Compound & Method & Remark & Result \\
\hline
gas-phase formation of MoO₂(SiH₃)I and SiH₃I from MoO₂I₂ and Si₂H₆ by silylation & ωB97X-D3(BJ) & a species has a lower, rearranged form & reaction entropy at 298 K and 1 bar 16.4 J/(mol K); zero-point contribution to the reaction enthalpy 0.4 kJ/mol \\
gas-phase dissociation TaMeCl3⁺ → TaMeCl2⁺ + Cl & ωB97M-V//ωB97X-D3(BJ) & not checked against measurements & dissociation energy at 0 K 4.90 eV \\